* Pt5Ni24 [#217]: DFT-r2SCAN number of electrons in occupied 3d states per Ni atom 8.8, occupied Ni 3d band center relative to the Fermi level -2.28 eV, number of electrons in occupied 5d states per Pt atom 9.1, occupied Pt 5d band center relative to the Fermi level -3.68 eV